Formula	Space group	System	Functional	Remark	Substitution energy [eV]
AlB2-type scandium diboride	-	scandium-site vanadium, sublattice concentration 1/8	DFT (PBEsol)	-	0.15
rhombohedral nickel carbide	-	carbon-site sulfur, sublattice concentration 1/8	N12	-	0.11
Fe₁₃Ge₃	Pm3̄m	germanium-site cadmium, sublattice concentration 1/6	r2SCAN meta-GGA	-	1.38
Y₃Cu₃Sb₄	I4̄3d	antimony-site bismuth, sublattice concentration 1/16	HSE06 hybrid DFT	-	0.55
ZrNi₅As	P4/mmm	arsenic-site tin, sublattice concentration 1/4	DFT (PBEsol)	-	1.15
Nb2WReSe8	Pmm2	Sb substituting for Se (site 3 of 4), 1 in 16	PET-OMat-S (machine-learned potential)	doubtful: it includes the strain energy of another functional's geometry	0.97
TaMoSe2Te2	P3m1	Br substituting for Te (site 1 of 4), 1 in 12	r2SCAN+rVV10	doubtful: it includes the strain energy of another functional's geometry	0.22
ordered Zn₀.₂₅Cd₀.₇₅Se	P4̄3m	zinc-site vanadium, sublattice concentration 1/4	r2SCAN meta-GGA	-	0.89
Sb₂Se₂Te	R3̄m	tellurium-site iodine, sublattice concentration 1/7	SCAN+rVV10	doubtful: it includes the strain energy of another functional's geometry	-0.01
La₂Rh₄Ge₃Si	P4̄m2	rhodium-site silver (site 1 of 3), sublattice concentration 1/16	r2SCAN+D3(BJ)-ATM	-	1.73
D024 ZrPt₃	P6₃/mmc	zirconium-site tantalum (site 2 of 2), sublattice concentration 1/8	HSE06 hybrid DFT	-	1.89
Mg2Cd3Se2Te3	Cm	Bi substituting for Te (site 2 of 3), 1 in 9	r2SCAN+D3(BJ)	doubtful	2.26
Ta₂Co	I4/mcm	cobalt-site molybdenum, sublattice concentration 1/8	r2SCAN meta-GGA	-	2.02
Ag3NbSe2Te2	Cmm2	Cd substituting for Ag (site 2 of 2), 1 in 12	HSE06 hybrid DFT	doubtful: it includes the strain energy of another functional's geometry	0.40
Zr₂TiGeO₈	P2	germanium-site palladium, sublattice concentration 1/4	HSE06 hybrid DFT	-	4.91
Zr₂Zn₃Ga₃	Pmmm	gallium-site thallium (next to 2 Ga, 6 Zn and 4 Zr), sublattice concentration 1/12	r2SCAN+SOC	doubtful: it includes the strain energy of another functional's geometry	1.15
Cs₄Au₂AsBi	Amm2	bismuth-site tin, sublattice concentration 1/4	HSE06 hybrid DFT	-	0.96
Pd₅Au₂Ag	Pbam	silver-site cadmium, sublattice concentration 1/4	PET-OMat-S (machine-learned potential)	-	-0.88
Mn2Rh3Sb	P-3m1	Fe substituting for Mn, 1 in 12	DFT (PBEsol)	-	0.64
Au3In4Sb2	P3m1	Ni substituting for Au (next to 7 In and 1 Sb), 1 in 12	DFT-LDA	doubtful: it includes the strain energy of another functional's geometry	0.12
Nb₂Mo₂S₃Se₅	P3m1	niobium-site chromium (site 2 of 2), sublattice concentration 1/6	HSE06 hybrid DFT	doubtful: it includes the strain energy of another functional's geometry	1.00
Co2NiCuAl4	Pmm2	Rh substituting for Co (site 1 of 2), 1 in 8	r2SCAN meta-GGA	-	-1.20
TaZnAl₂	P4/mmm	tantalum-site tin, sublattice concentration 1/8	OFR2	doubtful: it includes the strain energy of another functional's geometry	2.39
BaAg₃In₄	P4/mmm	barium-site cesium, sublattice concentration 1/4	MACE-MPA-0 (machine-learned potential)	-	1.56
BaLaTe₂	R3̄m	tellurium-site selenium, sublattice concentration 1/14	r2SCAN meta-GGA	-	-0.55
tantalum disilicide	P3₂12	silicon-site tungsten, sublattice concentration 1/18	SevenNet-0 (machine-learned potential)	-	0.99
CaPd₂Sb	Pnma	calcium-site lanthanum, sublattice concentration 1/8	r2SCAN+SOC	doubtful: it includes the strain energy of another functional's geometry	-0.60
Hg₂Zn₃SeTe₄	Cm	tellurium-site iodine (site 3 of 4), sublattice concentration 1/12	PET-OMat-S (machine-learned potential)	-	0.20
In₂Ga₃AlSb₆	P4̄m2	antimony-site silicon (site 1 of 3), sublattice concentration 1/12	BEEF-vdW	-	1.00
ZrTiTa₂N₄	Pmm2	zirconium-site hafnium, -1% biaxial strain in the (001) plane (indexed on the ordered cell), 1 in 4	TPSS	doubtful: it includes the strain energy of another functional's geometry	-0.11
Nb6Al7	R-3m	Hg substituting for Al (6-fold site), 1 in 28	BEEF-vdW	doubtful: it includes the strain energy of another functional's geometry	1.17
wurtzite zinc telluride	-	zinc-site germanium, sublattice concentration 1/18	DFT (PBEsol)	-	1.60